{"formula": "bare (111)-oriented platinum surface", "case": "surface Pt atom (bonded to 9 Pt, and to N and Ti of the adsorbate; 0.2 Å above the adsorbate-free surface's top heavy atom; one of 2 alike) beside the adsorbed product of the step Ti(NMe2)4 → Ti(NMe2)3* + NMe2*, 0.94 nm⁻² coverage", "xc": "r2SCAN on r2SCAN+rVV10 geometries", "remark": "the program warned about the relaxation's electronic state; the product may have lower forms", "Bader atomic charge q(Pt) in the electronic ground state [e]": 0.01, "final-state partial charge on Pt from Bader analysis, including the charge of the core hole [e]": 0.06}
{"formula": "an extra Pt atom in amorphous TiSi", "case": "relaxed from the largest voids, mean over sites", "xc": "r2SCAN", "remark": "a learned potential made the glass", "Bader charge of Pt at its equilibrium site [e]": -1.99, "VB(Pt), relaxed site [Å³]": 22.2, "local magnetic moment of Pt in the relaxed position [μB]": 0, "dNN of Pt at its relaxed site [angstrom]": 2.35}
{"formula": "IrAl", "sg": "Pm-3m", "case": "Pt migration by the vacancy mechanism, on Ir's site, paired with a vacancy of Ir", "xc": "r2SCAN", "Q_Bader(Pt), lowest-energy state [e]": -2.54, "magnetic moment of Pt in the lowest-energy state [μB]": 0, "relaxation volume in the lowest-energy state [Å³]": -3.7, "shortest Pt–Al interatomic distance in the most stable configuration [angstrom]": 2.59, "shortest Pt–Ir interatomic distance in the most stable configuration [angstrom]": 2.98}